[r²SCAN+U] ZnV0.25Al1.75O4 (space group I41/amd), random alloy: mean nearest neighbour distances (V–O) = 2.01 Å, mean nearest neighbour distances (Al–O) = 1.91 Å
[r²SCAN+U] Zn(VxRh1−x)2O4 (x = 0.25) (space group Fd-3m), statistically disordered mixed crystal: mean nearest neighbour distances (V–O) = 2.03 Å, mean nearest neighbour distances (Rh–O) = 2.05 Å